Calculated properties

r2SCAN meta-GGA run on gallium arsenide in F-43m, Si_Ga substitutional defect at a 30° Shockley partial with Ga core, Burgers vector 1/6⟨112⟩, line along ⟨110⟩, glide plane (111), core structure: glide set, with its core atoms paired along the line, one defect per 16.0 Å of line finished: nearest-neighbor distance of Si in bulk, q = +1 = 2.4 Å, Löwdin charge of Si in the bulk, charge state +1 = 0.38 e